Simulation summary

Within r²SCAN+rVV10, a Pca2_1 ZrO2 (101) slab in vacuum (8 cation layers) (polarization axis c, +3% applied biaxial strain, 1 OH⁻ bound to the positively poled surface and as many H⁺ to the negatively poled one per 39 Å² cell) (remark: not checked against measurements; the bare film is only metastable) is found to have a H2O adsorption energy per pair of charges placed on the faces, relative to the clean slab (negative if exothermic) of -2.421 eV. Within r²SCAN on r²SCAN+rVV10 geometries, a free-standing (101) slab of tetragonal (P42/nmc) HfO2 with 5 cation layers (planes indexed using lattice constants 3.6, 3.6, 5.2 Å, after adsorption of 2 H2O on each face of the 45 Å² cell) (remark: the same calculation in r2SCAN+rVV10 missed its lab check; the bare film is only metastable; it may have no barrier to the lower form; only metastable) is found to have an average adsorption energy E_ads per H2O molecule, referenced to the clean slab (negative if favourable) of -1.484 eV. Within one-shot HSE06 on r²SCAN+rVV10 orbitals and geometries, a Pca2_1 Hf0.5Zr0.5O2 (010) slab in vacuum (6 cation layers) (2 NH3 adsorbed for every 27 Å² of each face, alternately stacked Hf and Zr planes, polar direction parallel to c) (remark: not checked against measurements; the bare film is only metastable) is found to have an average adsorption energy E_ads per NH3 molecule, referenced to the clean slab (negative if favourable) of -1.024 eV.